DFT results

a BaCuBiAs(100) slab (space group P4/nmm, no. 129) (slab thickness = 10.9 Å) was studied in PBEsol, where its density of electronic states g(E) within roughly 0.2 eV on either side of the Fermi level equals 0.720 states/eV per atom. Within mBEEF, a neutral K vacancy in CsKNaP (space group P3̄m1, no. 164) (32-atom cell, chemical potentials of the pure elements) (remark: doubtful: it includes the strain energy of another functional's geometry) is found to have a ΔE_f of 1.16 eV. Within PBEsol, a neutral N vacancy (site 1 of 8) in In₂Ga₃Al₃N₈ (space group Cm, no. 8) (32-atom cell, chemical potentials of the pure elements) is found to have a ΔE_f of 3.68 eV. Within HSE06, the (001) surface of Ni2Cu (space group C2/c) (10.1 Å film) (remark: doubtful: the cells may be in different spin or electronic states, so their differences needn't come from the stated change) is found to have a net spin moment of 0.58 μB per atom. Within r²SCAN, a neutral S antisite on the Se site (site 2 of 2) in CdZn₇S₆Se₂ (space group P3m1, no. 156) (periodic cell with 48 atoms) is found to have an average outward relaxation of the first-neighbor shell around the defect of -0.088 Å and a maximum atomic displacement in the host lattice of 0.092 Å. Within r²SCAN+rVV10+SOC, Pb substituting for Mo (6-fold site) in WMo9Ge6 (space group C2) (1 in 18) (remark: doubtful: it includes the strain energy of another functional's geometry) is found to have a substitution energy of 4.50 eV. Within r²SCAN, a sheet of Nb3ReSe8 is found to have a density of electronic states g(E) within roughly 0.4 eV on either side of the Fermi level of 0.222 states/eV per atom, a spin polarization ratio near the Fermi energy of -19.05 % and a largest on-site spin moment of 0.658 Bohr magnetons. Ag₂HgBr₄ (space group I4̄, no. 82) was studied in PET-OMat-S (machine-learned potential), where its enthalpy of formation equals -0.53 eV atom⁻¹. Within LC-ωPBE, a neutral Cd vacancy in FrCdCl₃ (space group Pm3̄m, no. 221) (periodic cell with 40 atoms) is found to have a theoretical largest energy gap near the Fermi level of 4.853 eV and a largest on-site spin moment of 0.170 Bohr magnetons. Within PBEsol, MgCdTaPd₉ (space group I4/mmm, no. 139) is found to have a density of electronic states g(E) within roughly 0.4 eV on either side of the Fermi level of 0.711 states/eV per atom and a Mg₂TaPd₉–Cd₂TaPd₉ mixing energy (P4/mmm endmembers as reference) of 1.862 meV per atom. Within PBEsol, RbTlI₂ (space group R3m, no. 160) is found to have a Debye characteristic temperature from elastic data of 97.67 K. Within r²SCAN+rVV10, a Ta₂RuNiSi₂(112̄0) slab (space group R3m, no. 160) (slab thickness = 4.1 Å) is found to have an electron affinity χ of 4.32 eV. LiVOsPb (space group F-43m) was studied in HSE06, where its volume per atom equals 15.3 A^3/atom. Within PET-OMAD-S (machine-learned potential), Hf₂ZnIn (space group P4/mmm, no. 123) is found to have a c44 of 72.09 GPa, a ν (Hill average) of 0.302, a polycrystalline P-wave velocity of 3.830 km/s, a speed of sound (shear waves, polycrystal) of 2.040 km/s and a Debye characteristic temperature from elastic data of 253.8 K. Within r²SCAN, a MoPd₅(101̄0) slab (space group P6̄2m, no. 189) (slab thickness = 16.5 Å) is found to have an avg. NN distance r_NN of 2.712 Å, a film thickness (nucleus to nucleus) of 15.16 Å and a minimum interatomic distance of 2.661 Å. Within PBEsol, Y₃Au₂Ge₄ (space group C2/m, no. 12) is found to have a lowest optical-branch frequency at the BZ center (negative for an imaginary mode) of 37.02 cm⁻¹. MgTi5Ni6 (space group C2/m) was studied in r²SCAN+rVV10, where its density of electronic states g(E) within roughly 0.4 eV on either side of the Fermi level equals 0.933 states/eV per atom. Within LDA, Si₂GeSn (space group Fmm2, no. 42) (remark: doubtful: it includes the strain energy of another functional's geometry) is found to have an enthalpy of formation of 0.18 eV atom⁻¹. Within r²SCAN+SOC, In replacing Sn in Pd₅SnP (space group P4/mmm, no. 123) (1/4 substitution) is found to have a substitution energy of -0.43 eV. Ti replacing Hf (15-fold site) in Hf₅Ge₃ (space group P6₃/mcm, no. 193) (1/20 substitution) was studied in r²SCAN, where its density of electronic states g(E) within roughly 0.4 eV on either side of the Fermi level equals 0.482 states/eV per atom. Within PBEsol, SrSe₃ (space group P4̄2₁m, no. 113) (remark: doubtful) is found to have a mean high-frequency relative permittivity of 10.81 and a zero-frequency electronic refractive index (directional average) of 3.289. RuAl5 (space group I4/mcm) was studied in SevenNet-l3i5 (machine-learned potential), where its enthalpy of formation equals -0.41 eV atom⁻¹. Within r²SCAN, the (11-20) surface of VMo2CrN4 (space group P-6m2) (5.5 Å film) is found to have a density of electronic states g(E) within roughly 0.2 eV on either side of the Fermi level of 0.593 states/eV per atom. a Cd₃Hg₂SeTe₄(100) slab (space group Imm2, no. 44) (slab thickness = 4.6 Å) was studied in r²SCAN, where its E_vac − E_VBM equals 5.45 eV.